Calculated properties

Nb2Ta3Hf2C7 [I4mm] was studied in hybrid DFT (HSE06), where its density of states within about 0.4 eV of the Fermi level equals 0.243 states/eV per atom.
Within BEEF-vdW, a nanosheet of 2H-NbTe2 (1 ML) is found to have a cleavage energy of 0.29 J/m2.
wolframite-type MoFeO4 was studied in DFT-PBEsol, where its longitudinal speed of sound in a polycrystal equals 6.697 km/s, its transverse speed of sound in a polycrystal equals 3.246 km/s and its elastic Debye temperature equals 495.4 K.
AlGa5N3As3 [P31m] was studied in BEEF-vdW, where its volume equals 17.4 Å³/atom.